DFT results

lead tin niobium oxide Pb2SnNb3O9 (space group #164), uniaxially strained by -2% along [11-20]; PET-OMAD-S (machine-learned potential); energy relative to the unstrained cell: 1.692 meV/atom; uniaxial stress, positive in tension: -2.115 GPa
CuPt-ordered In0.5Ga0.5As, biaxially strained by +1% in the (0001) plane, cell otherwise fixed; PET-OMAD-S (machine-learned potential); energy relative to the unstrained cell: 2.109 meV/atom; mean in-plane stress, positive in tension: 1.312 GPa
Al4PAs2Sb (space group Pmm2), +1% uniaxial strain along [001]; DFT (PBEsol); energy relative to the unstrained cell: 0.484 meV/atom; uniaxial stress, positive in tension: 0.682 GPa
Sn3Ge (space group C2/c), -1.2% biaxial strain in the (001) plane; DFT (PBEsol) (remark: doubtful); energy relative to the unstrained cell: 2.386 meV/atom
magnesium zinc oxide Mg2ZnO3 (space group #164), biaxially strained by +2.4% in the (0001) plane, cell otherwise fixed; rigid-ion Morse (force field); energy relative to the unstrained cell: 13.32 meV/atom; mean in-plane stress, positive in tension: 8.953 GPa
Ga7P4As2Sb (space group R3m), -1.5% uniaxial strain along [0001]; DFT (PBE); energy relative to the unstrained cell: 2.208 meV/atom; uniaxial stress, positive in tension: -1.944 GPa
ordered AlP0.25Sb0.75 (space group #25), (001)-plane biaxial strain: -1%; DFT (PBE); energy relative to the unstrained cell: 1.583 meV/atom; mean in-plane stress, positive in tension: -0.929 GPa
MnFe2Ni3 intermetallic (space group #10), (001)-plane biaxial strain: -1.5%; SevenNet-l3i5 (machine-learned potential); energy relative to the unstrained cell: 6.807 meV/atom; mean in-plane stress, positive in tension: -6.659 GPa